monoclinic SrScO(AsO4) (space group C2/c), n-type conduction | HSE06 + spin-orbit coupling | peak relaxation-time-normalized power factor at 300 K 2.8 ×10¹⁰ W/(m K² s) | peak relaxation-time-normalized power factor at 600 K 7.8 ×10¹⁰ W/(m K² s) | peak relaxation-time-normalized power factor at 900 K 14 ×10¹⁰ W/(m K² s)